DFT results

Calculations on NaSbO$_{2}$F$_{2}$ in P2$_{1}$/c with r²SCAN yield an atomic volume of 12.6 Å³ per atom.
With r²SCAN, we obtain for Mg$_{2}$Hf$_{3}$Zr$_{2}$ in Cmmm an atomic volume of 23.3 Å³ per atom.
Calculations on LuRh3B2 in P6/mmm with r²SCAN yield an atomic volume of 12.9 Å³ per atom.
With r2SCAN+rVV10, we obtain for C$_{40}$H$_{24}$F$_{4}$N$_{2}$O$_{8}$Rh$_{2}$ in P$\bar{1}$ an atomic volume of 11.8 Å³ per atom.